At the DFT (r2SCAN) level, F in hcp Ru at the symmetric tilt grain boundary with boundary plane (11$\bar{2}$3) and rotation axis [1$\bar{1}$00] (solute coverage of one atom per 0.83 nm²) (remark: not checked against measurements; the host has moments that may be an artifact) shows a FS segregation energy with the solute in its most stable site on either fracture surface, substitutional site in bulk Ru as zero (negative = bound) of -5.63 eV.